crystal  system  theory  remark  infrared intensity per cell for polarization perpendicular to the surface [km/mol]
a-SiO<sub>2</sub> terminated by OH at an areal density of 4.1 nm⁻²  band of the C-H stretch of CH2 bonded to C and N (the lower in wavenumber of 2 such; one mode per cell) at the reacting site after the step O-H* + O-Hf(NEtMe)3* → (O)2Hf(NEtMe)2* + HNEtMe (earlier: Hf(NEtMe)4 binds at O-H and loses NEtMe as HNEtMe), computational cell 1.5 nm² in area  rev-vdW-DF2  not checked against measurements; one small patch, and a learned potential made the glass; the product may have lower forms  43
Si(110) surface with all other sites capped by H  band of the antisymmetric Ge-H stretch of GeH3 bonded to Si (one mode per cell) at the reacting site before the step GeH3* → GeH* + H2(g) (at two bonded surface atoms (Si-GeH3 and Si-H)), computational cell 1.3 nm² in area  DFT-PBEsol  not checked against measurements  0.0